Computed values

| crystal | symmetry | case | method | result |
|---|---|---|---|---|
| graphite (C) | P63/mmc | sheet, 2 layers | rev-vdW-DF2 | average nearest-neighbor distance ⟨dNN⟩ 1.423 Å; geometric thickness (center to center of the outermost atoms) 3.367 Å; mean interlayer distance 3.367 Å |
| Nb2CN | R-3m | (10-10) surface, 5.4 Å film | LDA | average nearest-neighbor distance ⟨dNN⟩ 2.012 Å; height difference between the highest and lowest nuclei in the film 4.319 Å; separation of the closest pair of atoms 1.949 Å |